First-principles data

At the HSE06 hybrid DFT level, a Si vacancy next to Mg replacing Si in 4H-SiC [P6<sub>3</sub>mc, no. 186] (4H polytype, charge +1, spin 3/2, on the quasi-cubic site of Si and the quasi-cubic site of Si, about C1 symmetry, nucleus: Mg with 4 C at 2.10 to 2.49 Å, part of the defect, 3.6 Å from the atom with the most spin) (remark: a state with opposed spins is lower; the ground state is unsure) shows a magnesium-25 quadrupole coupling constant eQV_zz/h of -15.6 MHz, a nuclear quadrupole coupling asymmetry η of 0.65, a Voronoi spin population of the atom of 0.051 electrons, a l = 0 projected spin population in the atom's PAW sphere of -0.004 electrons, a N<sub>p</sub>↑ − N<sub>p</sub>↓ in the atom's PAW sphere of 0.016 electrons and a d contribution to the site's PAW-sphere spin magnetisation of 0.006 electrons.